At the r2SCAN on r2SCAN+rVV10 geometries level, a polar o-phase (Pca21) HfO2 (001) film with 3 layers of metal ions and vacuum on both sides (polar axis: c, cell area: 26 Å², adsorbed H2O: 2 per face, H⁺ moved from positive to negative face: 1) (remark: not checked against measurements; the bare film is only metastable) shows a H2O adsorption energy per cell relative to the bare film (negative = favorable) of -8.701 eV.